{"compound": "KMnP2Se7", "space_group": "No. 1", "method": "r2SCAN+rVV10", "net moment [μB per atom]": 0.36}
{"compound": "Y2RhB10", "space_group": "No. 55", "method": "r2SCAN", "bulk modulus [GPa]": 195}
{"compound": "KSmMgCl6", "space_group": "No. 163", "method": "HSE06", "remark": "4f levels left out", "theoretical least direct gap [eV]": 6.49}
{"compound": "BaGaSn", "space_group": "No. 187", "method": "r2SCAN", "interband ε2 (0.5 eV)": 0.20, "interband ε2 (0.75 eV)": 11, "interband ε2 (1 eV)": 16, "interband ε2 (1.25 eV)": 10, "interband ε2 (1.5 eV)": 11, "interband ε2 (2 eV)": 19}
{"compound": "In2SnSe4", "space_group": "No. 111", "system": "119Sn Mössbauer effect", "method": "r2SCAN+rVV10", "isomer shift against CaSnO3 or SnO2 (Sn) [mm/s]": 3.88, "quadrupole splitting (Sn) [mm/s]": 0.45, "field gradient Vzz (Sn) [×10²¹ V/m²]": -5.43, "field gradient's asymmetry (Sn)": 0.00}
{"compound": "CeSc2I6", "space_group": "No. 12", "method": "r2SCAN+rVV10", "energy above hull [meV/atom]": 35, "cohesive energy [eV/atom]": 3.75, "density [g/cm³]": 5.13, "formation energy with spin-orbit coupling [eV/atom]": -1.345}
{"compound": "Mg3Pd3In", "space_group": "R-3m", "method": "r2SCAN", "states at the Fermi level [per eV per atom]": 0.39}
{"compound": "La3Ni2Rh2As4", "space_group": "No. 164", "method": "r2SCAN", "volume [Å³ per atom]": 20.4}